formula; space group; system; method; remark; result; measured
ordered PdSnSe2.5S0.5; Cm; -; rVV10; -; E_form -0.31 eV/atom; -
C1 Ga2 Re2 Y1; P4/mmm; -; GGA-PBEsol; -; calculated bandgap 0.00 eV; -
In1 S1 Te1 Y1; R3m; -; rMGGAC; -; hole eff. mass (directional harmonic avg.) 0.336 m_0; -
FeGaSn; F-43m; -; GGA-PBEsol; "not the ground state; doubtful"; "elastic stiffness constant C44 42.92 GPa; VRH Poisson's ratio 0.341; polycrystalline longitudinal elastic wave velocity v_l 4.707 km s⁻¹; polycrystalline shear wave velocity 2.314 km s⁻¹; elastic-constant Debye temperature T_D 301.2 K"; -
Ga1 K1 Te2; I4/mcm; -; HISS; without LO-TO splitting; highest-frequency Γ mode without LO–TO splitting 239 cm⁻¹; -
In2 Mg1 Sr3; P4/mmm; -; LDA; -; electronic density of states near the Fermi level (within about 0.2 eV) 0.685 states/eV per atom; -
As2 Se3; C2/m; -1.5% uniaxial deformation along [010]; LDA; -; calculated direct band gap 0.601 eV; unstrained As2 Se3 (phase not stated): smallest direct gap 2.2 eV (single crystal, optical absorption and photoconduction)
Pb3 Se1 Te4 Zn2; R3m; at the lattice parameters of Hg3Zn2SeTe4; r²SCAN; -; lowest optical phonon frequency at Γ (imaginary shown as negative) -35.66 cm⁻¹; -
Al2 N3 Sc1; Imm2; -; GGA-PBEsol; -; ε_s 10.5; -
Na4AuHCl2; P2/m; -; HSE; -; E_form -0.97 eV/atom; -
Co1 Ir1 Nb1; P63/mmc; at 8 GPa; GGA-PBEsol; -; electronic density of states near the Fermi level (within about 0.2 eV) 0.745 states/eV per atom; -
Ir1 La1; R-3m; -; r²SCAN; -; "volumetric mass density 8.883 g/cm³; nearest-neighbor distance averaged over all atoms 2.821 angstrom; cell length a 4.367 angstrom; lattice parameter c 22.48 angstrom; mean distance d_avg of the 3 nearest atoms from the Ir site 2.522 angstrom"; -